First-principles data

Within rev-vdW-DF2, AlCl₃ on the (321) surface of molybdenum (remark: this method missed its lab check on binding energies; some starts fell apart, so it may be short-lived) is found to have a harmonic free energy of adsorption at 10 Pa (200 °C) of -2.24 eV, a harmonic free energy of adsorption at 10 Pa (300 °C) of -1.99 eV and a harmonic free energy of adsorption at 10 Pa (400 °C) of -1.73 eV.